Calculated properties

crystal & symmetry & case & functional & remark & result \\
\hline
(110)-oriented ZnF$_{2}$ surface & - & reaction Zn(CF3COO)* + F* → Zn vacancy + ZnF(CF3COO)(g) at a top Zn atom (originally bonded to 5 F), 1.65 nm² surface cell & r2SCAN+rVV10 & not checked against measurements & desorption energy of the etch product 4.55 eV \\
α-quartz SiO$_{2}$(10$\bar{1}$0) surface with 7.6 vicinal Si-OH groups per nm² & - & etch step (*O)3Si(OH) + HF(g) → (*O)2SiF(OH) + *OH (HF breaking the Si-O back bond, with a neighbouring group of the surface as the proton's relay), 1.31 nm² surface cell & transition-state theory on HSE06-D3(BJ)//r2SCAN+rVV10 with a ωB97M-V cluster correction & r2SCAN+rVV10 missed its lab check on barriers & log10 of the rate of crossing the barrier in s⁻¹ (from the gas at 1 Torr, per free site, 25 °C) -25.4; log10 of the rate of crossing the barrier in s⁻¹ (from the gas at 1 Torr, per free site, 250 °C) -13.8; log10 of the rate of crossing the barrier in s⁻¹ (from the gas at 1 Torr, per free site, 600 °C) -7.5; log10 of the rate constant of crossing the barrier in s⁻¹ (from the adsorbed state, 25 °C) -25.2; log10 of the rate constant of crossing the barrier in s⁻¹ (from the adsorbed state, 250 °C) -9.3; log10 of the rate constant of crossing the barrier in s⁻¹ (from the adsorbed state, 600 °C) -0.8 \\
PtSSe on ZrS$_{2}$ with the Se plane at the interface (Se-Pt-S upward), AbC CbA stacking & - & site letters run upward, cations lowercase and anions uppercase, layers constrained to equal in-plane lattice constants & DFT (LDA) & not checked against measurements & energy relative to AbC AcB stacking 71.87 meV per unit cell; interlayer spacing between the facing atomic planes 3.447 Å; electrostatic potential step (vacuum above minus below) -335.5 mV \\
amorphous Ga-Zn-O with Ga:Zn = 1:2 & - & Ga atom (bonded to 4 O; 3.49 Å from the defect) at interstitial H (charge +1; as a hydroxyl; nearest metals Ga at 2.4 Å, Zn at 2.4 Å, Zn at 2.5 Å, Zn at 2.9 Å and Zn at 3.0 Å) & DFT (r2SCAN) & not checked against measurements; a learned potential made the glass; includes a lasting rearrangement of the glass; without the cell's charged background, about 0.2 eV higher per unit of positive charge; with the core hole its sign may differ & initial-state Ga 1s binding-energy shift (relative to its element's mean in the defect-free film) -0.11 eV; initial-state Ga 1s binding-energy shift (relative to the same atom without the defect) 0.09 eV \\
N at the bcc W Σ13 (510)[001] symmetric tilt boundary & - & preferred interstitial site, areal solute density 1/0.77 nm⁻² & DFT (r2SCAN) & this method missed its lab check & segregation energy from an interstitial site in bulk W (negative if bound) -2.71 eV \\
a-InGaZnO (In:Ga:Zn = 3:2:1) & - & O atom (bonded to 3 In, 1 Ga and 1 Zn; 2.83 Å from the defect) at an O vacancy (charge +2; the missing O was bonded to 1 In, 1 Ga and 1 Zn; nearest metals In at 2.2 Å, Ga at 2.5 Å, Zn at 2.7 Å, Zn at 2.7 Å and In at 3.5 Å) & HSE06 on r2SCAN geometries & such values missed their lab check; a learned potential made the glass & quadrupole coupling C_Q of ¹⁷O -4.25 MHz \\
H$_{3}$PO$_{4}$-induced splitting of the Si–N bond in a water-solvated silicon nitride cluster (Si(NH$_{2}$)$_{3}$-NH$_{2}$) & - & 1 additional explicit water molecule(s), etchant 1 mol/L, associative pathway & r2SCAN-D4/SMD//B3LYP-D4 & this method missed its lab check; ωB97M-V's Si-N barriers are far below those from measured etch rates & Gibbs energy barrier at 25 °C (largest rise from the reactants or any minimum reached first) 43.5 kJ/mol; log10 of the Eyring rate per bond in s⁻¹ (25 °C, 1 mol/L of etchant) 5.2 \\
cubic RuTi & Pm$\bar{3}$m, cubic & vacancy-mediated niobium diffusion, substituting for Ti, as a complex with a vacant Ti site & PBEsol on r2SCAN geometries & the same calculation in r2SCAN missed its lab check & activation energy of diffusion at a fixed vacancy concentration 2.88 eV \\
the sublimation 1/2 Al2(C6H14NO)2(tBu)4(s) → AlC14H32NO(g) (C6H14NO has SMILES CC(C)(C)NCC[O-]) & - & molecular crystal, space group P21/c, 2 formula units per primitive cell, hypothetical packing copied from the Ga analogue & r2SCAN-D4//rev-vdW-DF2 & the same calculation in rev-vdW-DF2 missed its lab check on differences between like compounds & static sublimation energy (no vibrations) 105.2 kJ/mol; sublimation enthalpy at 298 K (estimated as the static energy minus 2RT) 100.3 kJ/mol \\
AlN(10$\bar{1}$0) slab with a single H adsorbed on every top-layer N and a single NH$_{2}$ on every top-layer Al & - & band of the Al-N stretch of NH bonded to Al and Hf (mixed with the Hf-N stretch of NH bonded to Al and Hf; wag of NH2 bonded to Al and Hf; one mode per cell) at the reacting site after the step N-H* + HfCl4 → N-HfCl3* + HCl, cell area 0.9 nm² & rev-vdW-DF2 & not checked against measurements; the product may have lower forms & infrared intensity (per cell, field normal to the surface) 48 km/mol \\
Ga-O bond breaking by F⁻(aq) in Ga$_{2}$O$_{3}$ modeled as a Ga(OH)$_{2}$(H$_{2}$O)-OGa(OH)$_{2}$(H$_{2}$O) cluster & - & 3 additional explicit waters, etchant concentration 1 mol/L, via initial coordination of the entering group to the metal & ωB97M-V/SMD//B3LYP-D4 & this method missed its lab check; includes the metal's uptake of water; the metal may hold too few waters; forms with a further bridge, which can be much lower, were left out & Gibbs energy of the first transition state relative to the separated reactants (Ga-F forms, 25 °C) 19.6 kJ/mol \\
beta-Ga2O3 & C2/m & Ca on Ga's site, charge 0, spin 1/2, on the Ga site with 6 O at a mean 2.00 Å, about C1 symmetry, nucleus: O with 3 Ga at 1.84 to 1.97 Å, 2.81 Å from the atom with the most spin & r2SCAN on HSE06 geometries & - & quadrupole coupling eQVzz/h of ¹⁷O 3.55 MHz; net spin on the atom (in its Voronoi cell) 0.092 electrons \\
the reaction SiH2I2* → SiHI2* + H* on Si-terminated CoSi2(111) precovered with 3.4 (EtCp) per nm² & - & 1.49 nm² cell & harmonic transition-state theory on optB88-vdW//rev-vdW-DF2 & the same calculation in rev-vdW-DF2 missed its lab check on clean surfaces' barriers; the layer has a lower arrangement that the search missed; the barrier may be too low, as DFT didn't follow the whole path & log10 of the forward rate constant in s⁻¹ (200 °C) -4.0; log10 of the forward rate constant in s⁻¹ (300 °C) -1.1; log10 of the forward rate constant in s⁻¹ (400 °C) 1.0; log10 of the reaction probability per collision from the gas (300 °C, if the layer doesn't block it) -12.8 \\
CH$_{3}$O adsorbed on Rh(111) with an F precoverage of 9.9 nm⁻² & - & surface cell area 1.01 nm² & RPBE//rev-vdW-DF2 & the same calculation in rev-vdW-DF2 missed its lab check on clean surfaces & formation energy (against CH4(g), H2O(g) and H2(g)) 1.68 eV; change in adsorption energy from the clean surface (positive if weaker) 0.01 eV \\
tetragonal Ti$_{2}$CN & I4$_{1}$/amd, tetragonal & Bi$_\text{N}$, chemically ordered alloy & PBEsol on r2SCAN geometries & not checked against measurements & solution energy (against bulk Bi and N2) 11.45 eV \\
cubic indium(III) arsenide & F$\bar{4}$3m, cubic & [221] tensile deformation with full transverse and shear relaxation & DFT (r2SCAN) & - & stiffness of the softest long-wavelength acoustic wave (at 17.5% tensile strain) 4.2 GPa \\
gaseous Ni(CO)3(NH3) & - & name: amminetricarbonylnickel & G0W0@ωB97X-D3(BJ)//ωB97X-D3(BJ) & not checked against measurements & binding energy of occupied level 1 (counted from the highest, with levels of like energy grouped) 7.5 eV; binding energy of occupied level 2 (counted from the highest, with levels of like energy grouped) 8.4 eV; binding energy of occupied level 3 (counted from the highest, with levels of like energy grouped) 12.7 eV; binding energy of occupied level 4 (counted from the highest, with levels of like energy grouped) 14.2 eV; binding energy of occupied level 5 (counted from the highest, with levels of like energy grouped) 15.4 eV; binding energy of occupied level 6 (counted from the highest, with levels of like energy grouped) 15.8 eV \\
ceria (CeO2) & Fm-3m & Pt on Ce's site & DD-RSH-CAM & - & distance from the Pt atom to its nearest neighbour, O (charge +6) 1.92 Å; displacement of the Pt atom from the lattice site (charge +6) 0.54 Å; distance from the Pt atom to its nearest neighbour, O (charge +2) 1.94 Å; displacement of the Pt atom from the lattice site (charge +2) 0.25 Å; distance from the Pt atom to its nearest neighbour, O (charge 0) 2.07 Å; displacement of the Pt atom from the lattice site (charge 0) 0.00 Å \\
4H-carborundum & - & Sc$_\text{Si}$–V$_\text{C}$ center, on a hexagonal C lattice site and a quasi-cubic Si lattice site, total spin moment 1 μB in the 0 charge state and 0 μB in the -1 charge state & HISS & the spin is unsure & mass-weighted displacement ΔQ between the charge states (0/-1) 1.18 amu^½ Å; largest displacement of an atom between the charge states (0/-1) 0.10 Å \\
free-standing θ-Al$_{2}$O$_{3}$(001) slab (C2/m) with 6 cation layers & - & indexed using lattice parameters 11.8, 2.9 and 5.6 Å, 2×1 simulation cell, 2 NH$_{3}$ per 34 Å² added to each of the two surfaces & LDA on r2SCAN+rVV10 geometries & not checked against measurements & energy change from the bare film (per NH3 taken up, negative if favorable) -2.156 eV \\
amorphous Ga-Zn-O with Ga:Zn = 1:5 & - & Ga atom (neighbours O at 1.83, 1.84, 1.84 and 1.89 Å; nearest metal Zn at 2.92 Å), quenched structure 4, no defects & HSE06 ΔSCF on r2SCAN geometries & not checked against measurements; a learned potential made the glass & core-level Ga 2p binding-energy shift (relative to its element's mean in the defect-free film) -0.02 eV \\
hafnium zirconate & P2$_{1}$, monoclinic & Ca$_\text{Hf}$, chemically ordered alloy & hybrid DFT (HSE06) & the host's gap may be too narrow & transition level above valence band (0/-2) 1.12 eV; transition level below conduction band (0/-2) 4.61 eV \\
oxygen interstitial near the heterointerface of an amorphous HfO$_{2}$ film on amorphous InGa$_{3}$Zn$_{2}$O$_{8}$ & - & 3.1 Å from interface 1 on the a-HfO$_{2}$ side, q = +2: 1 Hf + 2 O neighbours, q = -2: 4 Hf neighbours, E$_{F}$ = E$_{VBM}$(a-InGa$_{3}$Zn$_{2}$O$_{8}$), O$_{2}$ molecule as reference & HISS & one site in one model; its depth differs with its charge; not checked against measurements & formation energy (charge +2) -3.58 eV \\
tetragonal titanium trialuminide & I4/mmm, tetragonal & O$_\text{i}$–V$_\text{Al}$ center, vacancy on the 4d Al site, in a hole beside the vacant site, D022 structure & PBEsol + defect scattering theory & not checked against measurements & residual resistivity in the dilute limit (averaged over directions) 25.4 μΩ cm per at.% \\
amorphous InGaZnO$_{4}$ quenched at 270 K/ps & - & O atom (neighbours Ga at 1.82 Å (which has 4 O), Ga at 1.88 Å (4 O), In at 2.28 Å (6 O); 2.59 Å from the defect) at an O vacancy (charge 0; the missing O was bonded to 2 In and 1 Ga; nearest metals In at 1.7 Å, In at 2.1 Å, Ga at 2.4 Å, Ga at 3.1 Å and Ga at 3.4 Å), broadening of 1 eV, energy axis shifted so the ZnO peak matches experiment & r2SCAN with a full core hole & not checked against measurements; a learned potential made the glass; the structure isn't a minimum in HSE06 & peak cross-section of the O K-edge absorption (1st of 3 peaks) 1.38 Mb; peak cross-section of the O K-edge absorption (2nd of 3 peaks) 0.64 Mb; peak cross-section of the O K-edge absorption (3rd of 3 peaks) 0.35 Mb \\
amorphous In-Zn-O with In:Zn = 5:1 & - & In atom (bonded to 4 O; 3.60 Å from the defect) at an O vacancy holding two H (charge +2; as one H on metal and a hydroxyl; the missing O was bonded to 3 In; nearest metals In at 2.0 Å, In at 2.1 Å, In at 2.3 Å, Zn at 3.4 Å and In at 3.6 Å) & LAK on r2SCAN geometries & such values missed their lab check, which had only other elements; a learned potential made the glass & quadrupole coupling C_Q of ¹¹⁵In 244 MHz \\
an O vacancy in a stack of amorphous Ta2O5 between TiN(001) electrodes with 5.2 more O per nm² & - & 6.8 Å from the electrode's outer plane at interface 2, in the amorphous Ta2O5, at a site bonded to 2 Ta, 8.6×10¹³ per cm² & LAK & one site in one model & charge state at the electrode's Fermi level 2 e; number of Bader electrons that the electrode gains from the defect 0.61 \\
NH$_{2}$ on the (321) surface of molybdenum precovered with 9.0 CO species per nm² & - & surface cell area 1.11 nm² & rev-vdW-DF2 & the layer rearranges into a lower form than its reference; the layer has a lower arrangement that the search missed; the search may have missed a lower arrangement of the layer & net Bader charge on the adsorbate -0.40 e; work function change on adsorption -0.27 eV; highest harmonic wavenumber of the adsorbate 3418 cm-1 \\
rock-salt CaO with 1 Ba for Ca in 16 formula units & - & stress-free, space group Im-3m, pseudocubic axes a ≤ b ≤ c, single domain at 0 K and fixed strain & DFT (LDA) & the same calculation in r2SCAN+rVV10 missed its lab check & mean static permittivity 18.9; static permittivity along a 18.9; static permittivity along b 18.9; static permittivity along c 18.9 \\
hydroxylated monoclinic ZrO2(-111), with 4.5 bridging OH per nm² & - & surface O atom (bonded to 3 Zr, and to Si of the adsorbate; 0.6 Å below the adsorbate-free surface's top heavy atom) beside intact adsorbed Si(nPr)Cl3, coverage 0.75 per nm² & HSE06 ΔSCF on r2SCAN+rVV10 geometries & its lab check passed, but had no case like this; partly dissociated, with a bond stretched by over 18%; at best metastable, as a reacted form is lower; a bond of the surface opens & core-level O 1s binding energy (from the vacuum level of the adsorbate-free surface, calibrated to one measured line) 535.49 eV; core-level O 1s binding-energy shift (relative to the substrate's own line) 0.86 eV \\
Ni substituting for Sc at the coincidence interface of Al3Sc(111) with Ti(0001) & - & one solute atom per 0.87 nm², matched at 1:4 surface cells, rotated by 0°, Ti strained by -1.6% and -1.6% & RPBE & the same calculation in r2SCAN missed its lab check; an idealized interface, with no sites tried inside the Ti; the conductor would break within itself first & Rice-Wang change in the work of separation per solute atom (negative if embrittling) (solute on the Al3Sc fracture surface) 0.62 eV \\
zinc-blende ZnS & - & V$_\text{S}$–V$_\text{Zn}$ center, charge 0, atom: Zn with 4 S at 2.27 to 2.38 Å, 3.7 Å from the defect & PBEsol ΔSCF on r2SCAN geometries & such values missed their lab check, which had only other elements & core-level Zn 2p binding-energy shift (relative to the perfect crystal) -0.35 eV \\